ordered Ba1.5Ca0.5PdO3 (C2) by vdW-DF-cx -> mixing energy relative to Ba2PdO3 and Ca2PdO3 in the Immm structure 26.09 meV/atom
ordered Ba0.5Ca1.5PdO3 (C2) by vdW-DF-cx (remark: doubtful: the cell and its end members may not have kept one structure) -> mixing energy relative to Ba2PdO3 and Ca2PdO3 in the Immm structure 40.81 meV/atom